Calculated properties

| Compound | System | Theory | Remark | Result |
|---|---|---|---|---|
| thermal ALD of TiSi2 on Si-terminated C54-TiSi2(111) from Ti(C6H6)2, then Si2H6 | doses: 10 Pa for 2 s then 100 Pa for 10 s, with 5 s purges | a mean-field microkinetic model on optB88-vdW//rev-vdW-DF2 (worse than guessing on published processes) | this model missed its lab check; the model has no sink for the precursor's carbon, so any that stays limits growth; saturation is unsure, as dense layers rebuild the surface; no growth of TiSi2, with solid SiC favoured; that may be false, as this functional puts deposition too far uphill | net growth per cycle of silicon at a deposition temperature of 200 °C 0.00 atoms/nm²; net growth per cycle of titanium at a deposition temperature of 200 °C 0.00 atoms/nm²; net growth per cycle of silicon at a deposition temperature of 300 °C 0.00 atoms/nm²; net growth per cycle of titanium at a deposition temperature of 300 °C 0.00 atoms/nm² |
| thermal ALD of WSi2 on Si-terminated tetragonal WSi2(112) from W(CH3)6, then SiH3CH3 | doses: 10 Pa for 2 s then 100 Pa for 10 s, with 5 s purges | a mean-field microkinetic model on RPBE//rev-vdW-DF2 (worse than guessing on published processes) | this model missed its lab check; growth from the precursor alone may be false; the model has no sink for the precursor's carbon, so any that stays limits growth; saturation is unsure, as dense layers rebuild the surface; no growth of WSi2, with solid C favoured; that may be false, as this functional puts deposition too far uphill | net growth per cycle of silicon at a deposition temperature of 300 °C 0.00 atoms/nm²; net growth per cycle of tungsten at a deposition temperature of 300 °C 0.00 atoms/nm² |
| TaSi2 thermal ALD with alternating Ta(CH3)3Cl2 and SiH2I2 pulses, Ta(CH3)3Cl2 first, on Si-terminated TaSi2(10-12) | doses: 10 Pa for 2 s then 100 Pa for 10 s, with 5 s purges | a mean-field microkinetic model on optB88-vdW//rev-vdW-DF2 (worse than guessing on published processes) | this model missed its lab check; the model has no sink for the precursor's carbon, so any that stays limits growth; some by-products' volatility is assumed; saturation is unsure, as dense layers rebuild the surface; no growth of TaSi2, with solid SiC favoured; that may be false, as this functional puts deposition too far uphill | net growth per cycle of silicon at a deposition temperature of 200 °C 0.17 atoms/nm²; net growth per cycle of tantalum at a deposition temperature of 200 °C 0.085 atoms/nm² |